Task: estimate the r2SCAN result for Ba3 In2 Pt7 in No. 166.
Answer: mean Bader basin volume (Ba) 23.2 Å³, mean Bader basin volume (Pt) 22.4 Å³ and mean Bader basin volume (In) 16.4 Å³

Task: estimate the r²SCAN+rVV10 result for Cl3 F1 Mg1 Tl2 in No. 71.
Answer: mean Bader basin volume (Tl) 29.3 Å³, mean Bader basin volume (Mg) 5.2 Å³, mean Bader basin volume (Cl) 28.5 Å³ and mean Bader basin volume (F) 15.5 Å³

Q: What does r2SCAN give for Co1 Ni1 Rh2 in No. 123?
A: The mean Bader basin volume (Co) is 10.2 Å³, the mean Bader basin volume (Ni) is 10.6 Å³ and the mean Bader basin volume (Rh) is 14.8 Å³.

Task: estimate the r2SCAN result for Cu1 Hf4 S8 in No. 216.
Answer: mean Bader basin volume (Cu) 14.2 Å³, mean Bader basin volume (Hf) 12.3 Å³ and mean Bader basin volume (S) 26.5 Å³

Task: estimate the r²SCAN+rVV10 result for Ac1 Na2 Pm1 Se4 in No. 10.
Answer: mean Bader basin volume (Na) 9.9 Å³, mean Bader basin volume (Pm) 19.6 Å³, mean Bader basin volume (Ac) 25.1 Å³ and mean Bader basin volume (Se) 40.4 Å³

Task: estimate the r²SCAN+rVV10 result for Ag1 Br3 Rb2 in No. 62.
Answer: mean Bader basin volume (Rb) 27.9 Å³, mean Bader basin volume (Ag) 23.8 Å³ and mean Bader basin volume (Br) 40.0 Å³

Task: estimate the r2SCAN result for Ga2 Sr1 Zn3 in No. 12.
Answer: mean Bader basin volume (Sr) 19.9 Å³, mean Bader basin volume (Zn) 17.3 Å³ and mean Bader basin volume (Ga) 22.7 Å³

Q: What does r2SCAN give for PuRuSb in P-62m?
A: The mean Bader basin volume (Pu) is 20.3 Å³, the mean Bader basin volume (Ru) is 20.3 Å³ and the mean Bader basin volume (Sb) is 22.9 Å³.

Task: estimate the r2SCAN result for Y3Zr in P-6m2.
Answer: mean Bader basin volume (Y) 28.3 Å³ and mean Bader basin volume (Zr) 37.0 Å³

Task: estimate the r2SCAN result for Cu1 Pd2 Y3 in No. 11.
Answer: mean Bader basin volume (Y) 16.8 Å³, mean Bader basin volume (Pd) 28.9 Å³ and mean Bader basin volume (Cu) 24.4 Å³

Task: estimate the r2SCAN result for Al1 Ru4 Ti3 in No. 166.
Answer: mean Bader basin volume (Ti) 9.0 Å³, mean Bader basin volume (Ru) 20.0 Å³ and mean Bader basin volume (Al) 6.0 Å³

Q: What does r²SCAN+rVV10 give for At1 Hg2 Se1 in No. 5?
A: The mean Bader basin volume (Hg) is 28.1 Å³, the mean Bader basin volume (Se) is 29.8 Å³ and the mean Bader basin volume (At) is 48.0 Å³.

Q: What does r²SCAN+U give for Ba4 Mn2 Na1 O9 in No. 150?
A: The mean Bader basin volume (Na) is 8.2 Å³, the mean Bader basin volume (Ba) is 23.2 Å³, the mean Bader basin volume (Mn) is 6.6 Å³ and the mean Bader basin volume (O) is 13.9 Å³.

Q: What does r2SCAN give for Sc5Hf3 in Pmm2?
A: The mean Bader basin volume (Sc) is 19.2 Å³ and the mean Bader basin volume (Hf) is 29.8 Å³.

Task: estimate the r2SCAN result for CaCuSn2 in Cmcm.
Answer: mean Bader basin volume (Ca) 15.6 Å³, mean Bader basin volume (Cu) 18.6 Å³ and mean Bader basin volume (Sn) 30.9 Å³

Task: estimate the r2SCAN result for Al1 La5 Pd2 in No. 140.
Answer: mean Bader basin volume (La) 27.3 Å³, mean Bader basin volume (Pd) 29.3 Å³ and mean Bader basin volume (Al) 37.2 Å³

Task: estimate the r2SCAN result for Au1 Cu2 La1 in No. 63.
Answer: mean Bader basin volume (La) 21.0 Å³, mean Bader basin volume (Cu) 16.0 Å³ and mean Bader basin volume (Au) 24.1 Å³

Task: estimate the r²SCAN+rVV10 result for NaPaCl14 in P1.
Answer: mean Bader basin volume (Na) 9.8 Å³, mean Bader basin volume (Pa) 17.6 Å³ and mean Bader basin volume (Cl) 30.4 Å³

Task: estimate the r²SCAN+rVV10 result for Ba1 Nd2 S4 in No. 62.
Answer: mean Bader basin volume (Ba) 25.9 Å³, mean Bader basin volume (Nd) 19.2 Å³ and mean Bader basin volume (S) 30.7 Å³

Task: estimate the r²SCAN+rVV10 result for Bi2 Cs1 Rb1 Sn2 in No. 156.
Answer: mean Bader basin volume (Cs) 41.9 Å³, mean Bader basin volume (Rb) 31.8 Å³, mean Bader basin volume (Sn) 41.4 Å³ and mean Bader basin volume (Bi) 46.0 Å³

Task: estimate the r2SCAN result for LiAg2US4 in P2/m.
Answer: mean Bader basin volume (Li) 3.8 Å³, mean Bader basin volume (Ag) 18.4 Å³, mean Bader basin volume (U) 18.3 Å³ and mean Bader basin volume (S) 25.0 Å³

Task: estimate the r2SCAN result for Bi2 Ga1 Pd3 in No. 36.
Answer: mean Bader basin volume (Pd) 19.1 Å³, mean Bader basin volume (Ga) 14.0 Å³ and mean Bader basin volume (Bi) 24.9 Å³

Task: estimate the r²SCAN+rVV10 result for In1 Sc1 Se3 Zn1 in No. 63.
Answer: mean Bader basin volume (Zn) 13.1 Å³, mean Bader basin volume (Sc) 10.8 Å³, mean Bader basin volume (In) 27.2 Å³ and mean Bader basin volume (Se) 31.1 Å³

Q: What does r2SCAN give for Eu3 N6 Ta2 in No. 139?
A: The mean Bader basin volume (Eu) is 16.8 Å³, the mean Bader basin volume (Ta) is 10.8 Å³ and the mean Bader basin volume (N) is 14.6 Å³.